Calculations on cobalt on the iron site (CoFe) in FeAsS in P2_1/c with r²SCAN, against HSE06's band edges yield a dopant donor level below the CBM of 0.43 eV, a deepest defect transition level, from the nearer of the VBM and CBM of 0.43 eV and an acceptor ionisation energy (EA − EV) of 1.25 eV.